DD-PBE0 on HSE06 geometries gives Lu on Hf's site next to a vacancy of O in monoclinic HfO2 [P21/c] (charge 0, spin 1/2, on the O site with 3 Hf at a mean 2.08 Å, about C1 symmetry, nucleus: O with 3 Hf at 2.04 to 2.17 Å, 3.73 Å from the atom with the most spin) an a_iso(¹⁷O) of -8.75 MHz, an axial component of the ¹⁷O hyperfine tensor, (A∥ − A_iso)/2 of -1.58 MHz, a ¹⁷O quadrupolar coupling constant CQ of 1.14 MHz and a net spin within the atom's Voronoi cell of 0.037 electrons.